Calculated properties

crystal & space group & theory & result \\
\hline
Na₂AgNbO₄ & I4̄2m & GGA-PBEsol & elastic stiffness c13 47.01 GPa; elastic stiffness c33 75.94 GPa; elastic stiffness c44 20.02 GPa; Poisson's ratio (Voigt–Reuss–Hill average) 0.383; longitudinal wave speed c_L in a polycrystal 4.282 km s⁻¹; polycrystalline transverse sound velocity 1.865 km s⁻¹ \\
SrSbBiO6 & P312 & optPBE-vdW & elastic stiffness c13 46.64 GPa; elastic stiffness c33 85.95 GPa; elastic stiffness c44 37.28 GPa; Poisson's ratio (Voigt–Reuss–Hill average) 0.293; longitudinal wave speed c_L in a polycrystal 4.750 km s⁻¹; polycrystalline transverse sound velocity 2.570 km s⁻¹ \\
BaAgBi & P6̄m2 & GGA-PBEsol & elastic stiffness c13 14.89 GPa; elastic stiffness c33 57.86 GPa; elastic stiffness c44 17.09 GPa; Poisson's ratio (Voigt–Reuss–Hill average) 0.265; longitudinal wave speed c_L in a polycrystal 3.009 km s⁻¹; polycrystalline transverse sound velocity 1.701 km s⁻¹ \\
MnPd₈ & I4/mmm & GGA-PBEsol & elastic stiffness c13 169.7 GPa; elastic stiffness c33 236.5 GPa; elastic stiffness c44 95.69 GPa; maximum site-projected spin moment 3.883 μ_B; Poisson's ratio (Voigt–Reuss–Hill average) 0.351; longitudinal wave speed c_L in a polycrystal 4.894 km s⁻¹ \\
RbScIn₂I₆ & R3 & GGA-PBEsol & elastic stiffness c13 10.66 GPa; elastic stiffness c33 12.77 GPa; elastic stiffness c44 5.20 GPa; Poisson's ratio (Voigt–Reuss–Hill average) 0.419; longitudinal wave speed c_L in a polycrystal 1.901 km s⁻¹; polycrystalline transverse sound velocity 0.709 km s⁻¹ \\
YCd₂AsO₆ & R3 & GGA-PBEsol & elastic stiffness c13 111.1 GPa; elastic stiffness c33 175.1 GPa; elastic stiffness c44 77.53 GPa; Poisson's ratio (Voigt–Reuss–Hill average) 0.304; longitudinal wave speed c_L in a polycrystal 6.157 km s⁻¹; polycrystalline transverse sound velocity 3.269 km s⁻¹ \\
TaPd₂Cu & I4/mmm & GGA-PBEsol & elastic stiffness c13 176.8 GPa; elastic stiffness c33 342.1 GPa; elastic stiffness c44 107.2 GPa; direction-averaged Drude plasma frequency 3.036 eV; ab-plane unscreened plasma frequency 3.236 eV; orientation-averaged ρλ product 20.93 10⁻¹⁶ Ω m² \\
MgZr₂Ti & P4/mmm & GGA-PBEsol & elastic stiffness c13 59.86 GPa; elastic stiffness c33 95.19 GPa; elastic stiffness c44 52.72 GPa; Poisson's ratio (Voigt–Reuss–Hill average) 0.294; longitudinal wave speed c_L in a polycrystal 5.024 km s⁻¹; polycrystalline transverse sound velocity 2.714 km s⁻¹ \\
PbCdSTe & R3m & DFT-LDA & elastic stiffness c13 10.76 GPa; elastic stiffness c33 34.31 GPa; elastic stiffness c44 16.16 GPa; Poisson's ratio (Voigt–Reuss–Hill average) 0.348; longitudinal wave speed c_L in a polycrystal 2.619 km s⁻¹; polycrystalline transverse sound velocity 1.266 km s⁻¹ \\
TaCu₂Al & P4/mmm & DFT-LDA & elastic stiffness c13 155.0 GPa; elastic stiffness c33 217.7 GPa; elastic stiffness c44 132.4 GPa; Poisson's ratio (Voigt–Reuss–Hill average) 0.323; longitudinal wave speed c_L in a polycrystal 5.139 km s⁻¹; polycrystalline transverse sound velocity 2.627 km s⁻¹ \\
Sr2PtAl & R3m & HISS & elastic stiffness c13 12.00 GPa; elastic stiffness c33 28.57 GPa; elastic stiffness c44 4.07 GPa; Poisson's ratio (Voigt–Reuss–Hill average) 0.389; longitudinal wave speed c_L in a polycrystal 2.615 km s⁻¹; polycrystalline transverse sound velocity 1.113 km s⁻¹ \\
AlZr₂Sn & I4/mmm & HSE & elastic stiffness c13 77.69 GPa; elastic stiffness c33 177.0 GPa; elastic stiffness c44 84.86 GPa; Poisson's ratio (Voigt–Reuss–Hill average) 0.359 \\